Crystal; System; Method; Remark; Areal density of contacts from the film's O to the electrode's Pt [per nm²]; Shortest length of contacts from the film's O to the electrode's Pt [Å]; Mean length of contacts from the film's O to the electrode's Pt [Å]; Areal density of contacts from the film's Zr to the electrode's Pt [per nm²]; Shortest length of contacts from the film's Zr to the electrode's Pt [Å]; Mean length of contacts from the film's Zr to the electrode's Pt [Å]
Pca2_1 Hf0.5Zr0.5O2(111) ferroelectric capacitor with Pt(111) electrodes under short-circuit boundary conditions; 6 cation planes thick, ordered alloy, fcc Pt strained to fit the film, abrupt single-domain model, polarization counted from cubic fluorite, with 1/2 O added and 1/2 H added for each outermost cation at its top interface, polarized away from the top interface, at the interface that the polarization points toward; r2SCAN+rVV10; "not checked against measurements; an electrode reconstructed"; 6.6; 2.06; 2.13; 15.5; 2.89; 3.34